r2SCAN meta-GGA gives ScRuAl (space group I4mm, tetragonal) an interband ε_2 at 0.5 eV of 1.8, an interband ε_2 at 0.75 eV of 11, an interband ε_2 at 1 eV of 24, an interband ε_2 at 1.25 eV of 35, an interband ε_2 at 1.5 eV of 29 and an interband ε_2 at 2 eV of 20.
r2SCAN meta-GGA gives Zr3NiPd2Zn3 (space group P-62m, hexagonal) an interband ε_2 at 3 eV of 14 and an interband ε_2 at 5 eV of 7.5.
r2SCAN meta-GGA predicts that Zr6P2O (space group C2/m, monoclinic) has an interband ε_2 at 0.5 eV of 63, an interband ε_2 at 0.75 eV of 45, an interband ε_2 at 1 eV of 32, an interband ε_2 at 1.25 eV of 28, an interband ε_2 at 1.5 eV of 24 and an interband ε_2 at 2 eV of 21.
r2SCAN meta-GGA gives Zr6InBi2 (space group P-62m, hexagonal) an interband ε_2 at 3 eV of 13 and an interband ε_2 at 5 eV of 7.9.
r2SCAN meta-GGA gives BaSr3Al8 (space group R3m) an interband ε_2 at 0.5 eV of 80, an interband ε_2 at 0.75 eV of 49, an interband ε_2 at 1 eV of 28, an interband ε_2 at 1.25 eV of 21, an interband ε_2 at 1.5 eV of 30 and an interband ε_2 at 2 eV of 16.
r2SCAN meta-GGA predicts that MgPtZn3 (space group Cmcm, orthorhombic) has an interband ε_2 at 3 eV of 8.7 and an interband ε_2 at 5 eV of 4.3.
r2SCAN meta-GGA predicts that HfTi3As2P2 (space group P3m1) has an interband ε_2 at 3 eV of 16 and an interband ε_2 at 5 eV of 9.4.
r2SCAN meta-GGA predicts that Ta2NbMoB4 (space group Amm2, orthorhombic) has an interband ε_2 at 0.5 eV of 51, an interband ε_2 at 0.75 eV of 37, an interband ε_2 at 1 eV of 31, an interband ε_2 at 1.25 eV of 29, an interband ε_2 at 1.5 eV of 28 and an interband ε_2 at 2 eV of 22.
r2SCAN meta-GGA predicts that Ca5AuSi2 (space group I4/mcm) has an interband ε_2 at 0.5 eV of 34, an interband ε_2 at 0.75 eV of 24, an interband ε_2 at 1 eV of 15, an interband ε_2 at 1.25 eV of 15, an interband ε_2 at 1.5 eV of 15 and an interband ε_2 at 2 eV of 12.
r2SCAN meta-GGA predicts that ScCoSi3 (space group I4mm, tetragonal) has an interband ε_2 at 0.5 eV of 48, an interband ε_2 at 0.75 eV of 34, an interband ε_2 at 1 eV of 27, an interband ε_2 at 1.25 eV of 33, an interband ε_2 at 1.5 eV of 39 and an interband ε_2 at 2 eV of 29.
r2SCAN meta-GGA gives Ca2LaSiN (space group P4/mmm) an interband ε_2 at 0.5 eV of 11, an interband ε_2 at 0.75 eV of 9.6, an interband ε_2 at 1 eV of 8.4, an interband ε_2 at 1.25 eV of 7.9, an interband ε_2 at 1.5 eV of 7.6 and an interband ε_2 at 2 eV of 8.2.
r2SCAN meta-GGA gives V2RuIr5 (space group Pbam, orthorhombic) an interband ε_2 at 0.5 eV of 67, an interband ε_2 at 0.75 eV of 48, an interband ε_2 at 1 eV of 73, an interband ε_2 at 1.25 eV of 70, an interband ε_2 at 1.5 eV of 64 and an interband ε_2 at 2 eV of 43.